Calculations on the point defect Se_Cl in Rb2AuCl (R-3m, No. 166) (1 in 7) with HSE yield a substitution energy of 3.0 eV.

With r²SCAN, we obtain for Sc substituting for Y in YIrBi (P31m) (1 in 9) a substitution energy of 0.3 eV.